Simulation summary

compound & system & theory & remark & result \\
\hline
an N vacancy near the interface of SiO2 on Si3N4 (model 2) & 4.9 Å into the amorphous Si3N4 from interface 2, at a site bonded to 3 Si & r2SCAN & one site in one model; the glass itself may hold the carrier; its rebonding leaves an atom further out short of a bond; the same calculation in HSE06 missed its lab check & +3/+1 trap level above the valence band edge of amorphous Si$_3$N$_4$ 0.73 eV \\
Al vacancy near the interface of a Si$_3$N$_4$ layer on the polar faces of Al$_{0.25}$Ga$_{0.75}$N & 3.9 Å into the Al0.25Ga0.75N from interface 2, the N face, (000-1), of Al0.25Ga0.75N against Si3N4, at a site bonded to 4 N & HSE06 & one site in one model; this method missed its lab check & 0/-1 trap level above the valence band edge of amorphous Si$_3$N$_4$ 1.15 eV; trap level (0/-1) below E$_C$ of a-Si$_3$N$_4$ 3.30 eV \\
interstitial H near the interface of Si3N4 on GaN(1-100) & 4.6 Å into the amorphous Si3N4 from interface 2, bonded to 1 N at charge +1, bonded to 1 Si at charge -1 & HSE06 & one site in one model; one charge is only metastable; this method missed its lab check & +1/-1 trap level above the valence band edge of amorphous Si$_3$N$_4$ 2.92 eV; trap level (+1/-1) below E$_C$ of a-Si$_3$N$_4$ 1.52 eV \\
interstitial H near the a-Al$_2$O$_3$/a-Si$_3$N$_4$ interface & 3.8 Å into the amorphous Si3N4 from interface 2, bonded to 1 N at charge +1, bonded to 1 Si at charge -1 & HISS & one site in one model; a metastable level in HSE06; its rebonding leaves an atom further out short of a bond; the H stays a proton, with its electrons on the stack's own atoms; the same calculation in HSE06 missed its lab check & +1/0 trap level above the valence band edge of amorphous Si$_3$N$_4$ 3.77 eV \\